Relaxed structures from a DFT study of interstitial H in amorphous In-Ga oxide (In:Ga = 1:5)

They can include metastable forms and reference structures, such as a clean host or a free molecule. Learned potentials proposed many of the starting structures, and made any amorphous part.

A periodic cell (Ga60In12O108), relaxed in r2SCAN:
180
Lattice="12.9771 0 0 0 12.9771 0 0 0 12.9771" pbc="T T T"
O 6.235 3.305 0.038
O 11.27 5.414 0.143
Ga 11.436 7.316 0.141
Ga 2.689 8.341 0.108
Ga 8.373 9.399 0.147
O 3.985 4.448 0.172
O 12.409 10.145 0.195
O 11.471 2.636 0.322
Ga 12.698 4.073 0.545
Ga 5.032 5.888 0.597
In 10.847 11.469 0.553
O 8.357 5.828 0.703
O 2.237 12.574 0.736
Ga 9.735 4.571 0.935
O 3.37 6.832 0.916
O 10.011 8.165 0.938
O 5.048 12.208 0.939
O 0.819 2.354 1.037
O 3.884 1.744 1.106
Ga 2.482 5.224 1.202
In 7.344 12.132 1.204
O 7.527 8.257 1.415
Ga 12.173 1.369 1.528
Ga 5.469 2.562 1.536
O 1.975 9.338 1.529
O 12.658 7.715 1.563
O 9.027 10.678 1.557
O 6.925 1.318 1.667
O 4.787 9.476 1.653
Ga 0.056 9.594 1.927
Ga 2.353 2.276 1.976
Ga 8.971 7.022 2.005
O 11.075 12.876 2.12
O 12.853 4.735 2.289
O 5.648 6.357 2.255
Ga 5.976 8.24 2.305
Ga 1.912 12.335 2.504
O 2.84 3.983 2.552
O 9.805 5.321 2.696
Ga 3.301 9.664 2.728
O 0.423 11.368 2.659
Ga 4.943 12.262 2.805
O 6.062 3.56 2.942
Ga 12.935 6.494 2.87
O 11.336 10.094 2.985
Ga 9.537 9.717 3.114
O 6.619 11.542 3.075
O 11.982 2.126 3.232
O 1.85 6.29 3.192
O 1.912 1.04 3.346
O 3.349 11.426 3.276
O 8.991 2.602 3.539
O 9.12 7.954 3.631
Ga 11.755 11.877 3.588
O 5.005 0.832 3.747
Ga 5.851 5.189 3.702
In 7.076 1.873 3.844
O 6.264 8.453 4.085
O 0.697 8.703 4.057
Ga 10.452 1.73 4.217
In 12.467 3.928 4.212
O 3.583 8.561 4.166
Ga 2.601 4.84 4.266
O 12.258 6.062 4.54
Ga 2.068 7.591 4.536
In 9.193 4.566 4.623
O 7.398 5.783 4.555
O 8.888 10.563 4.63
O 10.665 0.007 4.756
O 4.361 5.194 4.772
Ga 7.72 7.603 4.843
Ga 7.29 11.476 4.831
O 1.432 3.543 4.908
Ga 1.539 1.666 5.075
O 7.601 0.314 5.151
O 12.587 11.481 5.243
O 10.851 3.273 5.38
Ga 4.982 9.029 5.405
Ga 12.869 9.696 5.366
Ga 4.741 1.082 5.547
O 5.818 2.558 5.531
O 5.816 10.695 5.615
O 2.235 6.262 5.809
O 0.023 1.276 5.986
O 11.364 8.723 5.956
O 2.98 1.288 6.126
Ga 11.589 6.873 6.082
O 8.418 3.417 6.218
O 10.09 5.854 6.41
O 8.077 8.422 6.397
Ga 11.508 12.659 6.434
O 5.441 7.643 6.573
O 3.653 9.905 6.562
In 9.442 9.892 6.604
In 4.33 5.948 6.781
Ga 8.264 0.511 6.891
Ga 6.767 3.15 6.967
O 0.865 9.658 6.981
O 4.97 12.97 7.006
O 10.007 1.073 7.09
Ga 10.062 2.933 7.22
O 8.059 11.681 7.156
Ga 4.801 11.182 7.251
O 10.831 11.132 7.366
O 12.785 6.575 7.476
O 5.74 4.53 7.692
Ga 1.549 6.061 7.717
Ga 0.1 1.663 7.79
Ga 2.487 9.262 7.776
O 2.965 4.765 7.922
Ga 3.298 0.749 7.974
O 7.232 1.637 7.971
O 11.906 3.076 8.036
In 6.853 8.306 8.127
O 12.407 12.938 8.123
Ga 9.628 5.7 8.227
O 2.668 7.457 8.159
In 12.173 9.792 8.225
O 8.078 6.588 8.464
O 5.842 10.264 8.482
O 1.75 1.772 8.602
O 4.479 1.972 8.72
O 9.23 3.893 8.67
O 10.823 8.222 8.735
O 3.24 12.014 8.672
Ga 7.421 11.135 8.795
O 8.472 9.641 8.941
Ga 3.991 3.709 9.046
In 6.71 5.38 9.41
Ga 12.216 7.097 9.416
O 11.087 5.618 9.474
O 5.658 7.233 9.496
O 0.377 8.662 9.578
O 2.932 9.486 9.582
Ga 11.863 3.954 9.67
In 6.229 1.317 9.822
O 0.941 6.116 9.752
Ga 11.85 12.529 9.821
Ga 2.038 7.816 10.093
O 7.408 12.426 10.075
O 11.729 10.699 10.154
O 5.398 4.029 10.264
Ga 2.9 11.182 10.3
Ga 1.522 2.107 10.449
In 9.89 9.089 10.428
O 12.839 1.013 10.561
O 10.723 3.003 10.725
O 2.94 3.521 10.691
O 0.421 3.655 10.661
O 10.384 0.231 10.764
Ga 8.98 3.52 10.765
O 7.781 2.13 10.939
O 8.207 5.198 10.866
O 3.175 6.525 10.949
Ga 1.802 5.028 11.044
Ga 4.773 7.467 11.04
O 1.193 11.226 11.143
Ga 8.806 12.4 11.27
O 11.601 8.049 11.422
Ga 0.014 9.621 11.383
O 2.306 0.854 11.539
O 5 1.408 11.581
O 8.383 8.198 11.631
Ga 11.423 1.591 11.7
O 4.083 11.602 11.657
Ga 4.725 3.273 11.833
O 1.385 8.365 11.852
O 9.502 10.722 11.907
Ga 7.855 6.512 12.092
O 4.242 8.89 12.117
O 5.97 6.571 12.187
Ga 1.021 12.695 12.279
Ga 3.854 0.296 12.652
O 6.88 10.554 12.789
O 12.279 0.126 12.893
O 8.494 0.277 12.859
Ga 7.696 2.063 12.89
O 9.051 3.284 12.857
O 1.205 5.054 12.856
Ga 5.045 10.479 12.851

A periodic cell (Ga60HIn12O108, charge +1), relaxed in r2SCAN:
181
Lattice="12.9771 0 0 0 12.9771 0 0 0 12.9771" pbc="T T T"
O 6.508 3.247 0.041
Ga 7.941 2.018 0.059
O 11.27 5.3 0.145
Ga 11.448 7.233 0.135
Ga 2.654 8.189 0.1
Ga 8.315 9.338 0.114
O 12.356 9.986 0.123
O 11.973 2.411 0.231
O 4.215 4.325 0.206
Ga 12.865 4.09 0.403
In 10.834 11.36 0.469
Ga 5.013 5.933 0.648
O 1.57 3.133 0.667
O 8.409 5.662 0.737
O 2.17 12.726 0.683
O 3.299 6.646 0.863
O 9.994 8.05 0.901
O 5.036 12.195 0.875
Ga 2.496 4.863 0.966
O 9.452 2.735 1.1
Ga 9.854 4.566 1.125
O 4.03 1.659 1.192
In 7.325 12.084 1.161
O 7.479 8.137 1.344
Ga 5.574 2.607 1.494
O 12.655 7.662 1.532
O 1.969 9.29 1.473
O 8.975 10.587 1.505
Ga 11.078 1.628 1.626
O 4.762 9.483 1.649
O 6.984 1.263 1.74
Ga 0.06 9.537 1.864
Ga 2.502 2.323 1.992
Ga 8.938 6.998 2.022
O 10.815 12.832 2.009
O 12.842 4.674 2.22
O 5.619 6.396 2.305
Ga 5.964 8.271 2.31
O 0.317 11.424 2.402
Ga 1.806 12.407 2.429
O 3.078 4.004 2.617
Ga 3.256 9.693 2.695
Ga 4.858 12.331 2.717
H 9.096 2.569 2.812
O 9.8 5.372 2.831
Ga 0.044 6.431 2.8
O 6.161 3.59 2.936
O 11.311 10.105 2.937
O 6.516 11.553 3.02
Ga 9.517 9.737 3.101
O 1.865 6.29 3.231
O 3.253 11.484 3.17
O 1.78 1.129 3.258
O 11.61 2.2 3.282
Ga 11.756 11.894 3.445
O 9.071 7.999 3.614
Ga 5.845 5.205 3.728
O 4.936 0.82 3.789
O 8.94 2.493 3.782
In 6.927 1.839 3.894
O 0.744 8.74 3.952
In 12.435 3.94 4.146
O 6.272 8.609 4.065
Ga 2.65 4.859 4.242
O 3.578 8.631 4.164
O 12.246 6.061 4.456
Ga 2.086 7.606 4.512
O 7.369 5.905 4.563
O 8.834 10.634 4.579
Ga 7.203 11.493 4.729
Ga 10.444 1.712 4.753
O 1.407 3.566 4.848
In 9.217 4.848 4.798
O 4.397 5.206 4.838
O 10.813 12.88 4.764
Ga 7.674 7.722 4.859
O 12.853 11.47 5.032
Ga 1.534 1.711 5.054
O 7.535 0.298 5.164
Ga 12.948 9.68 5.301
Ga 4.97 9.104 5.406
O 10.857 3.492 5.466
Ga 4.699 1.061 5.589
O 5.772 2.55 5.586
O 5.859 10.732 5.697
O 2.262 6.306 5.814
O 12.975 1.305 5.967
Ga 11.699 6.858 6.029
O 11.476 8.707 5.966
O 2.934 1.235 6.115
O 8.349 3.617 6.219
Ga 11.871 12.466 6.293
O 8.121 8.497 6.416
O 10.121 5.993 6.466
O 5.484 7.707 6.549
O 3.67 9.959 6.572
In 9.35 10.091 6.579
O 9.883 1.364 6.66
In 4.316 6.043 6.809
Ga 8.206 0.602 6.877
O 0.884 9.637 6.944
Ga 6.73 3.244 6.971
O 5.003 0.028 7.054
Ga 10.027 3.147 7.221
O 10.995 11.04 7.207
Ga 4.788 11.223 7.326
O 8.179 11.818 7.314
O 12.795 6.503 7.454
O 5.724 4.606 7.731
Ga 1.555 6.057 7.703
Ga 2.492 9.268 7.745
Ga 0.062 1.651 7.824
O 2.99 4.783 7.919
Ga 3.296 0.78 7.999
O 7.305 1.776 8.026
O 12.416 12.9 8.046
O 11.82 3.008 8.137
O 2.699 7.462 8.133
In 6.864 8.362 8.131
In 12.106 9.504 8.095
Ga 9.803 6.085 8.322
O 5.871 10.306 8.526
O 1.75 1.816 8.562
O 9.227 4.052 8.645
O 8.123 6.692 8.556
O 4.501 1.984 8.729
O 3.253 12.027 8.656
O 10.746 7.946 8.779
O 8.513 9.703 8.937
Ga 7.43 11.19 8.873
Ga 4.053 3.74 9.028
In 6.774 5.428 9.421
O 5.681 7.249 9.491
O 0.36 8.611 9.547
O 2.929 9.499 9.546
O 11.142 5.542 9.591
O 0.984 6.104 9.719
Ga 12.248 7.026 9.683
Ga 11.878 12.403 9.748
Ga 11.881 3.88 9.772
In 6.299 1.409 9.875
O 11.682 10.563 10.041
Ga 2.095 7.816 10.051
O 7.371 12.485 10.145
O 5.569 3.909 10.22
Ga 2.879 11.188 10.274
O 12.86 1 10.387
Ga 1.592 2.135 10.425
Ga 9.013 3.505 10.419
In 9.875 9.054 10.423
O 10.357 0.229 10.507
O 0.456 3.628 10.719
O 3.005 3.569 10.659
O 10.702 3.025 10.928
O 8.223 5.1 10.934
O 3.238 6.519 10.89
Ga 1.849 5.057 11.003
O 7.991 2.134 11.068
Ga 4.825 7.451 11.055
O 1.15 11.218 11.059
Ga 8.864 12.419 11.227
Ga 0.042 9.609 11.319
O 2.314 0.8 11.441
O 11.606 7.907 11.386
O 5.045 1.42 11.601
Ga 11.506 1.446 11.6
O 8.383 8.119 11.624
O 4.034 11.576 11.654
Ga 4.929 3.273 11.828
O 1.419 8.37 11.782
O 9.466 10.693 11.845
Ga 7.887 6.428 12.15
O 5.995 6.496 12.198
O 4.237 8.819 12.152
Ga 0.969 12.684 12.209
Ga 3.845 0.304 12.621
O 12.122 12.823 12.557
O 1.14 5.405 12.705
Ga 4.995 10.442 12.836
O 6.839 10.501 12.768
O 8.604 0.22 12.882

A periodic cell (Ga60HIn12O108, charge +1), relaxed in HSE06:
181
Lattice="12.9771 0 0 0 12.9771 0 0 0 12.9771" pbc="T T T"
Ga 7.944 2.016 0.058
O 6.508 3.233 0.056
Ga 2.649 8.188 0.1
Ga 8.31 9.335 0.131
O 12.349 9.999 0.117
O 11.957 2.425 0.225
O 4.215 4.333 0.179
O 11.262 5.302 0.177
Ga 11.438 7.231 0.157
Ga 12.857 4.093 0.423
In 10.837 11.37 0.46
Ga 4.995 5.938 0.649
O 1.556 3.125 0.675
O 8.413 5.672 0.728
O 2.16 12.748 0.676
Ga 2.498 4.84 0.935
O 3.28 6.635 0.856
O 9.992 8.05 0.926
O 5.037 12.198 0.87
O 9.449 2.733 1.099
Ga 9.838 4.565 1.136
O 4.034 1.664 1.182
In 7.32 12.079 1.157
O 7.478 8.142 1.365
Ga 5.585 2.583 1.507
O 12.652 7.668 1.546
O 1.966 9.277 1.485
O 8.978 10.592 1.5
Ga 11.083 1.627 1.621
O 6.985 1.252 1.748
O 4.76 9.477 1.654
Ga 0.056 9.543 1.847
Ga 2.505 2.318 1.983
Ga 8.93 6.998 2.029
O 10.834 12.829 1.999
O 12.854 4.688 2.229
O 5.612 6.394 2.302
Ga 5.959 8.269 2.321
O 0.328 11.415 2.41
Ga 1.808 12.409 2.416
O 3.078 4.002 2.593
Ga 3.256 9.693 2.697
Ga 4.86 12.332 2.709
H 9.097 2.543 2.81
O 9.761 5.366 2.84
Ga 0.06 6.442 2.814
O 6.163 3.575 2.942
O 11.31 10.107 2.925
O 6.514 11.553 3.009
Ga 9.521 9.737 3.092
O 3.255 11.487 3.146
O 1.793 1.127 3.253
O 11.608 2.21 3.272
O 1.872 6.29 3.255
Ga 11.763 11.884 3.443
O 9.065 8.008 3.616
Ga 5.861 5.2 3.716
O 4.947 0.812 3.789
O 8.94 2.451 3.772
In 6.935 1.824 3.895
O 0.755 8.716 3.995
In 12.439 3.939 4.139
O 6.263 8.592 4.076
Ga 2.661 4.848 4.218
O 3.58 8.647 4.172
O 12.237 6.048 4.447
Ga 2.11 7.601 4.529
O 7.372 5.912 4.564
O 8.826 10.632 4.572
Ga 10.446 1.711 4.743
Ga 7.191 11.483 4.716
O 1.411 3.565 4.822
In 9.225 4.868 4.816
O 4.407 5.181 4.817
O 10.837 12.886 4.758
Ga 7.678 7.729 4.861
Ga 1.549 1.714 5.047
O 12.847 11.45 5.031
O 7.519 0.281 5.169
Ga 12.963 9.669 5.33
O 10.858 3.491 5.449
Ga 4.967 9.095 5.422
Ga 4.708 1.065 5.584
O 5.798 2.536 5.585
O 5.854 10.725 5.692
O 2.307 6.314 5.829
O 0.025 1.29 5.961
Ga 11.72 6.842 6.029
O 11.505 8.684 5.987
O 2.951 1.26 6.11
O 8.36 3.626 6.212
Ga 11.875 12.447 6.286
O 8.11 8.519 6.417
O 10.129 5.998 6.465
O 9.865 1.368 6.637
O 5.469 7.698 6.568
O 3.671 9.955 6.588
In 9.334 10.111 6.571
In 4.34 6.006 6.777
Ga 8.201 0.595 6.872
O 4.989 0.022 7.043
Ga 6.747 3.241 6.967
O 0.876 9.672 6.981
Ga 10.031 3.141 7.207
O 10.997 11.013 7.189
Ga 4.79 11.221 7.324
O 8.192 11.819 7.332
O 12.814 6.464 7.434
O 5.75 4.605 7.721
Ga 1.574 6.073 7.704
Ga 0.062 1.643 7.807
Ga 2.485 9.286 7.763
O 3.018 4.808 7.931
Ga 3.307 0.783 7.993
O 7.303 1.769 8.021
O 12.373 12.912 8.036
O 11.819 2.995 8.119
In 6.868 8.36 8.134
In 12.092 9.487 8.102
O 2.67 7.489 8.16
Ga 9.806 6.087 8.318
O 8.119 6.681 8.531
O 5.882 10.306 8.511
O 1.746 1.794 8.552
O 9.242 4.045 8.637
O 4.509 1.988 8.733
O 3.264 12.038 8.664
O 10.745 7.944 8.806
Ga 7.433 11.183 8.881
Ga 4.047 3.738 9.04
O 8.505 9.695 8.962
In 6.766 5.441 9.41
O 5.713 7.268 9.523
O 11.143 5.541 9.578
O 0.336 8.616 9.57
O 2.91 9.516 9.56
Ga 11.872 3.875 9.745
O 0.97 6.12 9.73
Ga 12.234 7.03 9.733
Ga 11.862 12.41 9.742
In 6.306 1.404 9.872
O 11.681 10.573 10.038
Ga 2.079 7.825 10.057
O 7.377 12.488 10.141
O 5.552 3.942 10.222
Ga 2.878 11.203 10.278
O 12.861 0.982 10.389
Ga 1.593 2.138 10.407
Ga 9.012 3.516 10.41
In 9.873 9.058 10.437
O 10.354 0.232 10.518
O 2.983 3.575 10.637
O 0.449 3.62 10.675
O 10.699 3.023 10.908
O 8.208 5.11 10.918
O 3.227 6.535 10.893
Ga 1.833 5.053 10.985
O 7.978 2.158 11.065
Ga 4.816 7.453 11.063
O 1.155 11.231 11.068
Ga 8.863 12.419 11.229
Ga 0.05 9.63 11.316
O 2.312 0.815 11.438
O 11.584 7.895 11.409
O 5.047 1.429 11.585
Ga 11.51 1.455 11.591
O 8.399 8.121 11.647
O 4.032 11.582 11.66
Ga 4.964 3.276 11.832
O 1.412 8.383 11.789
O 9.47 10.704 11.848
Ga 7.877 6.431 12.146
O 5.989 6.513 12.216
O 4.231 8.822 12.162
Ga 0.963 12.705 12.198
Ga 3.843 0.312 12.611
O 12.121 12.841 12.563
O 1.134 5.378 12.691
Ga 4.993 10.444 12.839
O 6.835 10.497 12.781
O 8.575 0.221 12.875

A periodic cell (Ga60HIn12O108, charge +1), relaxed in r2SCAN:
181
Lattice="12.9771 0 0 0 12.9771 0 0 0 12.9771" pbc="T T T"
O 6.473 3.246 0.034
O 11.882 2.522 0.145
H 10.963 2.851 0.097
O 4.181 4.359 0.144
Ga 2.665 8.197 0.101
Ga 8.323 9.339 0.103
O 12.342 10.011 0.101
O 11.232 5.295 0.165
Ga 11.435 7.221 0.152
Ga 12.886 4.131 0.426
In 10.836 11.415 0.455
Ga 5.018 5.926 0.636
O 1.542 3.128 0.674
O 8.356 5.69 0.746
O 2.203 12.696 0.678
O 9.463 2.781 0.884
O 3.31 6.662 0.878
O 9.985 8.048 0.91
O 5.051 12.192 0.854
Ga 2.506 4.873 0.962
O 4.038 1.677 1.146
In 7.342 12.076 1.136
Ga 9.785 4.611 1.152
O 7.465 8.163 1.342
Ga 5.605 2.56 1.524
O 12.658 7.665 1.524
O 1.959 9.302 1.47
O 8.986 10.578 1.485
O 4.753 9.476 1.63
O 7.023 1.246 1.673
Ga 0.043 9.546 1.83
Ga 2.512 2.318 1.971
Ga 8.897 7.027 2.024
O 10.704 12.784 2.06
Ga 10.355 1.612 2.167
O 12.847 4.718 2.215
O 5.64 6.374 2.295
Ga 5.945 8.261 2.303
O 0.3 11.447 2.361
Ga 1.806 12.41 2.426
O 3.117 3.993 2.589
Ga 3.256 9.706 2.683
Ga 4.878 12.334 2.699
O 9.758 5.375 2.846
Ga 0.06 6.471 2.834
O 6.272 3.574 2.917
O 11.336 10.078 2.951
O 6.53 11.533 2.994
Ga 9.532 9.739 3.083
O 1.886 6.265 3.232
O 3.266 11.494 3.162
O 1.835 1.123 3.25
O 11.738 2.092 3.323
Ga 11.765 11.882 3.446
O 9.178 2.014 3.598
O 9.066 8.006 3.615
O 5.023 0.851 3.715
Ga 5.888 5.174 3.716
In 7.128 1.849 3.865
O 0.732 8.641 3.945
In 12.446 3.897 4.096
O 6.267 8.601 4.054
Ga 2.677 4.832 4.222
O 3.583 8.643 4.151
O 12.224 6.022 4.449
Ga 2.129 7.579 4.51
O 7.383 5.908 4.585
O 8.846 10.636 4.562
Ga 7.207 11.483 4.706
O 1.423 3.56 4.821
In 9.263 4.903 4.832
O 4.426 5.181 4.81
O 10.877 12.801 4.835
Ga 10.535 1.649 4.862
Ga 7.667 7.732 4.861
Ga 1.564 1.709 5.038
O 12.941 11.407 5.003
O 7.487 0.273 5.202
Ga 12.964 9.619 5.281
Ga 4.976 9.1 5.4
Ga 4.776 1.07 5.517
O 5.841 2.558 5.516
O 10.874 3.489 5.461
O 5.877 10.717 5.689
O 2.306 6.292 5.817
O 0.044 1.273 5.967
Ga 11.731 6.82 6.03
O 11.489 8.665 5.961
O 3.001 1.262 6.061
O 8.379 3.529 6.102
Ga 11.985 12.372 6.294
O 8.138 8.505 6.413
O 10.137 5.989 6.486
O 5.499 7.699 6.536
O 3.683 9.955 6.564
In 9.374 10.102 6.557
O 9.922 1.336 6.717
In 4.355 6.013 6.784
Ga 8.23 0.586 6.875
Ga 6.765 3.234 6.925
O 0.903 9.567 6.926
O 5.02 0.03 7.003
Ga 10.055 3.136 7.206
O 11.048 10.986 7.216
Ga 4.804 11.228 7.309
O 8.23 11.805 7.328
O 12.821 6.465 7.448
O 5.781 4.602 7.692
Ga 1.585 6.043 7.7
Ga 2.516 9.244 7.733
Ga 0.088 1.611 7.826
Ga 3.336 0.782 7.934
O 3.024 4.773 7.911
O 7.327 1.777 8.003
O 12.522 12.824 8.028
O 11.843 2.975 8.121
O 2.72 7.447 8.146
In 6.878 8.356 8.124
In 12.125 9.421 8.075
Ga 9.82 6.09 8.34
O 1.788 1.803 8.532
O 5.884 10.302 8.508
O 9.213 4.051 8.595
O 8.133 6.685 8.556
O 3.292 12.035 8.631
O 4.527 1.982 8.697
O 10.758 7.893 8.796
O 8.524 9.683 8.946
Ga 7.446 11.171 8.865
Ga 4.059 3.724 9.024
In 6.777 5.42 9.407
O 5.688 7.243 9.479
O 2.924 9.5 9.534
O 11.152 5.498 9.603
O 0.364 8.571 9.554
O 0.997 6.08 9.72
Ga 12.259 6.984 9.729
Ga 11.925 12.337 9.708
In 6.296 1.393 9.834
Ga 11.905 3.838 9.757
O 11.694 10.51 10.033
Ga 2.103 7.807 10.05
O 7.378 12.477 10.126
O 5.561 3.92 10.21
Ga 2.89 11.195 10.243
O 12.873 0.984 10.31
Ga 1.613 2.111 10.395
Ga 9.015 3.494 10.371
In 9.892 9.043 10.421
O 10.389 0.159 10.462
O 3.015 3.543 10.648
O 0.48 3.602 10.693
O 10.691 2.953 10.867
O 8.239 5.086 10.923
O 3.242 6.512 10.893
O 7.968 2.138 11.015
Ga 1.867 5.035 10.996
Ga 4.829 7.444 11.043
O 1.149 11.221 11.026
Ga 8.877 12.39 11.194
Ga 0.048 9.6 11.31
O 2.315 0.792 11.442
O 11.61 7.878 11.401
Ga 11.527 1.368 11.532
O 5.056 1.408 11.569
O 8.398 8.111 11.62
O 4.038 11.571 11.633
Ga 4.919 3.261 11.82
O 1.429 8.377 11.783
O 9.48 10.684 11.838
Ga 7.885 6.424 12.127
O 4.243 8.818 12.136
O 6 6.499 12.187
Ga 1.001 12.653 12.222
O 12.161 12.848 12.549
Ga 3.865 0.298 12.603
O 1.151 5.409 12.693
O 6.848 10.501 12.74
O 8.625 0.219 12.838
Ga 5.004 10.439 12.816
Ga 7.892 2.007 12.952

A periodic cell (Ga60HIn12O108, charge +1), relaxed in HSE06:
181
Lattice="12.9771 0 0 0 12.9771 0 0 0 12.9771" pbc="T T T"
O 6.477 3.233 0.041
O 11.883 2.542 0.122
H 10.963 2.856 0.1
O 4.19 4.36 0.128
Ga 2.659 8.195 0.102
Ga 8.314 9.334 0.12
O 12.335 10.022 0.094
O 11.228 5.299 0.201
Ga 11.426 7.22 0.178
Ga 12.882 4.136 0.444
In 10.837 11.422 0.446
Ga 5.003 5.932 0.638
O 1.536 3.122 0.676
O 8.364 5.696 0.738
O 2.189 12.723 0.669
O 5.049 12.192 0.849
O 9.469 2.776 0.886
Ga 2.509 4.849 0.93
O 3.292 6.649 0.868
O 9.984 8.048 0.94
O 4.045 1.679 1.139
In 7.335 12.069 1.129
Ga 9.774 4.607 1.164
O 7.463 8.163 1.362
Ga 5.613 2.547 1.526
O 12.656 7.671 1.541
O 1.956 9.288 1.484
O 8.984 10.581 1.48
O 4.75 9.468 1.635
O 7.023 1.235 1.675
Ga 0.037 9.554 1.812
Ga 2.515 2.31 1.958
Ga 8.891 7.022 2.033
O 10.716 12.777 2.051
Ga 10.343 1.597 2.17
O 12.871 4.73 2.224
O 5.631 6.372 2.293
Ga 5.941 8.259 2.314
O 0.309 11.438 2.371
Ga 1.805 12.413 2.411
O 3.115 3.988 2.565
Ga 3.256 9.706 2.686
Ga 4.878 12.335 2.69
O 6.272 3.559 2.92
O 9.72 5.366 2.856
Ga 0.08 6.483 2.85
O 11.334 10.079 2.935
O 6.527 11.536 2.983
Ga 9.534 9.736 3.072
O 3.266 11.497 3.137
O 1.843 1.122 3.242
O 11.715 2.115 3.31
O 1.898 6.266 3.257
Ga 11.768 11.869 3.444
O 9.165 1.972 3.595
O 9.06 8.012 3.618
O 5.029 0.841 3.716
Ga 5.904 5.168 3.703
In 7.125 1.827 3.858
O 0.741 8.609 3.994
In 12.447 3.898 4.089
O 6.257 8.585 4.065
Ga 2.689 4.819 4.195
O 3.584 8.66 4.161
O 12.214 6.01 4.438
Ga 2.155 7.574 4.53
O 7.384 5.914 4.584
O 8.839 10.633 4.552
Ga 7.196 11.473 4.694
O 1.427 3.56 4.796
In 9.266 4.92 4.848
O 4.436 5.15 4.79
O 10.902 12.812 4.826
Ga 10.528 1.653 4.853
Ga 7.67 7.738 4.864
Ga 1.582 1.714 5.029
O 12.926 11.383 5.004
O 7.477 0.256 5.202
Ga 0.002 9.604 5.313
O 10.873 3.488 5.447
Ga 4.974 9.091 5.417
Ga 4.785 1.073 5.514
O 5.869 2.542 5.514
O 5.869 10.712 5.68
O 2.358 6.302 5.836
O 0.075 1.261 5.957
Ga 11.753 6.801 6.029
O 11.515 8.641 5.985
O 3.018 1.287 6.057
O 8.391 3.546 6.104
Ga 11.984 12.354 6.288
O 8.127 8.528 6.413
O 10.149 5.992 6.486
In 9.361 10.119 6.543
O 5.487 7.688 6.554
O 3.684 9.949 6.582
O 9.903 1.341 6.695
In 4.384 5.975 6.749
Ga 8.224 0.577 6.869
Ga 6.783 3.229 6.921
O 5.007 0.024 6.993
O 0.893 9.604 6.966
Ga 10.058 3.132 7.196
O 11.046 10.96 7.198
Ga 4.805 11.225 7.306
O 8.241 11.803 7.342
O 12.845 6.421 7.423
O 5.807 4.599 7.682
Ga 1.607 6.059 7.701
Ga 0.091 1.608 7.802
Ga 2.508 9.263 7.754
Ga 3.347 0.784 7.929
O 3.054 4.798 7.925
O 7.323 1.768 7.997
O 12.472 12.844 8.017
O 11.842 2.963 8.104
In 6.883 8.354 8.128
In 12.11 9.406 8.086
O 2.689 7.476 8.177
Ga 9.826 6.095 8.337
O 1.784 1.784 8.522
O 8.13 6.674 8.527
O 5.896 10.302 8.492
O 9.23 4.044 8.592
O 3.301 12.045 8.637
O 4.534 1.984 8.702
O 10.757 7.892 8.824
Ga 7.45 11.164 8.871
Ga 4.058 3.722 9.034
O 8.513 9.674 8.975
In 6.773 5.431 9.395
O 5.722 7.26 9.511
O 11.155 5.498 9.592
O 0.338 8.578 9.58
O 2.905 9.519 9.551
Ga 11.898 3.836 9.731
O 0.982 6.099 9.734
Ga 11.906 12.347 9.701
In 6.304 1.389 9.832
Ga 12.244 6.989 9.783
O 11.693 10.524 10.031
Ga 2.086 7.817 10.058
O 7.385 12.479 10.119
O 5.551 3.948 10.209
Ga 2.889 11.211 10.248
O 12.878 0.96 10.32
Ga 1.615 2.112 10.377
Ga 9.016 3.505 10.365
In 9.889 9.048 10.438
O 10.384 0.166 10.472
O 3.002 3.549 10.632
O 0.479 3.595 10.644
O 10.691 2.954 10.85
O 8.226 5.098 10.908
O 3.232 6.527 10.895
O 7.96 2.158 11.012
Ga 1.854 5.032 10.978
Ga 4.821 7.446 11.05
O 1.156 11.234 11.039
Ga 8.876 12.392 11.195
Ga 0.058 9.626 11.308
O 2.316 0.805 11.436
O 11.585 7.866 11.426
Ga 11.532 1.378 11.524
O 5.058 1.418 11.555
O 8.414 8.112 11.645
O 4.038 11.578 11.638
Ga 4.944 3.265 11.817
O 1.421 8.389 11.791
O 9.484 10.696 11.84
Ga 7.875 6.425 12.125
O 4.236 8.819 12.146
O 5.994 6.515 12.204
Ga 0.992 12.68 12.208
Ga 3.864 0.304 12.593
O 12.155 12.863 12.556
O 1.148 5.384 12.678
O 8.597 0.218 12.832
Ga 5 10.439 12.817
O 6.843 10.495 12.751
Ga 7.895 2.005 12.95
